{"formula": "La-Nb-Sn compound LaNb6Sn5", "sg": "R-3m, No. 166", "xc": "r²SCAN", "free-carrier plasma energy without interband screening [eV]": 1.95, "minimum unscreened plasma energy over polarizations [eV]": 0.99, "lowest bulk plasmon energy [eV]": 16.57, "αs (opaque sample) [%]": 46, "light transmittance τv of a 10 nm layer [%]": 24, "hyperbolic bandwidth [eV]": 0.00}
{"formula": "Sc-Ni-In compound Sc4NiIn12", "sg": "Im-3m, No. 229", "xc": "r²SCAN", "free-carrier plasma energy without interband screening [eV]": 3.07, "lowest bulk plasmon energy [eV]": 12.20, "−ε′/ε″ (633 nm)": 0.27, "αs (opaque sample) [%]": 34, "light transmittance τv of a 10 nm layer [%]": 17, "average interband contribution to Im(ε) in the 800–2500 nm range": 58}